Simulation summary

bare Au(111), ordered monolayer of the alkyne C20H38 (R-C≡CH → RCC* + ½ H2, R = octadecyl), 5.49 molecules per nm², 2 per cell / optB88-vdW on rev-vdW-DF2 geometries (remark: not checked against measurements; without the herringbone reconstruction) / grafting energy per molecule from the vapour onto the ungrafted surface (favourable when negative): -1.83 eV
phosphorus-doped 2H-MoSe2 (P63/mmc) at a doping level of 5.0×10²⁰ atoms/cm³ (1.56% Se-site substitution), layered bulk, periodic dopants (q = 0), undoped r2SCAN+rVV10 cell, w/o SOC / TASK on r2SCAN+rVV10 geometries (remark: the same calculation in HSE06 missed its lab check) / calculated carrier-induced bandgap shift at matched hole density (undoped host, uniform neutralising background): 0.005 eV
restructured amorphous Al2O3 bearing OH groups, of which 3.6 per nm² have been replaced with chlorine, periodic surface cell, 1.11 nm² in area / r2SCAN+rVV10 (remark: a rebuilt layer, which a real surface needn't reach; one patch of a glass that a learned potential made) / valence-band maximum (VBM) of the upper half-slab on the absolute vacuum scale: -7.63 eV / conduction band edge of the slab's upper half on the absolute (vacuum) scale: -3.29 eV
non-crystalline In–Ga–Zn oxide with [In]:[Ga]:[Zn] = 1:1:2, O atom (bonded to 1 In, 1 Ga and 2 Zn at 1.94 to 2.14 Å), defect-free, melt-quenched sample 5 / HSE06 on r2SCAN geometries (remark: such values missed their lab check; a learned potential made the glass) / ¹⁷O C_Q: 2.93 MHz